- SiO₂(101) (α-cristobalite, single SiOH: 4.9 nm⁻²), C atom (in CH4InO; bonded to 3 H and In) of the adsorbed product of the step O-InMe2* + H2O → O-InMe(OH)* + CH4 (earlier: InMe3 binds at O-H and loses Me as CH4), adsorption density 0.61 nm⁻²: r2SCAN+rVV10 (remark: the product may have lower forms) bond length C-H 1.09 Å, bond length C-In 2.13 Å, height above the adsorbate-free surface's top heavy atom 2.5 Å